rubidium yttrium protactinium selenide (Rb3Y3PaSe8) (R-3m); r²SCAN+rVV10; electron DOS effective mass: 0.81 mₑ; conduction-band effective DOS at room temperature: 1.8e+19 cm^-3; separation between the lowest conduction band and the next one of the same spin: 0.11 eV; effective hole mass for density of states calculations: 17 mₑ; valence band effective density of states N_v at room temperature: 1.8e+21 cm^-3; energy offset ΔE to the next same-spin valence band: 1.68 eV
C12H32CuLi2O18 (P1); r²SCAN+rVV10; electron DOS effective mass: 6.3 mₑ; conduction-band effective DOS at room temperature: 3.9e+20 cm^-3; separation between the lowest conduction band and the next one of the same spin: 2.12 eV; E_CBM(opposite spin) − E_CBM: 2.19 eV; valence-band hole effective mass: 25 mₑ; effective hole mass for density of states calculations: 8.2 mₑ
RbAs2S4 (P-1); r²SCAN+rVV10; electron DOS effective mass: 1.7 mₑ; conduction-band effective DOS at room temperature: 5.6e+19 cm^-3; energy separation between the two lowest conduction bands: 0.12 eV; valence-band hole effective mass: 1.3 mₑ; effective hole mass for density of states calculations: 1.8 mₑ; valence band effective density of states N_v at room temperature: 6e+19 cm^-3
vanadium fluoride (VF4) (C2/c); r²SCAN+U+rVV10; electron DOS effective mass: 15 mₑ; conduction-band effective DOS at room temperature: 1.4e+21 cm^-3; separation between the lowest conduction band and the next one of the same spin: 0.00 eV; E_CBM(opposite spin) − E_CBM: 0.77 eV; valence-band hole effective mass: 7.9 mₑ; effective hole mass for density of states calculations: 7.4 mₑ
Bi2TeO5 (P21/c); r²SCAN; electron DOS effective mass: 4.0 mₑ; conduction-band effective DOS at room temperature: 2e+20 cm^-3; energy separation between the two lowest conduction bands: 0.29 eV; valence-band hole effective mass: 3.1 mₑ; effective hole mass for density of states calculations: 4.7 mₑ; valence band effective density of states N_v at room temperature: 2.6e+20 cm^-3
Ca2OSe (P4/nmm); r²SCAN; electron DOS effective mass: 0.54 mₑ; conduction-band effective DOS at room temperature: 1e+19 cm^-3; energy separation between the two lowest conduction bands: 0.75 eV; valence-band hole effective mass: 1.0 mₑ; effective hole mass for density of states calculations: 2.9 mₑ; valence band effective density of states N_v at room temperature: 1.2e+20 cm^-3
cesium thallium gallium bromide (CsTlGa2Br8) (R-3); r²SCAN+rVV10; electron DOS effective mass: 0.54 mₑ; conduction-band effective DOS at room temperature: 1e+19 cm^-3; energy separation between the two lowest conduction bands: 0.60 eV; valence-band hole effective mass: 2.4 mₑ; effective hole mass for density of states calculations: 6.8 mₑ; valence band effective density of states N_v at room temperature: 4.5e+20 cm^-3
rubidium calcium manganese fluoride (Rb4CaMn3F12) (Im-3m); r²SCAN+U; electron DOS effective mass: 0.50 mₑ; conduction-band effective DOS at room temperature: 8.8e+18 cm^-3; separation between the lowest conduction band and the next one of the same spin: 1.22 eV; valence-band hole effective mass: 6.9 mₑ; effective hole mass for density of states calculations: 12 mₑ; valence band effective density of states N_v at room temperature: 1.1e+21 cm^-3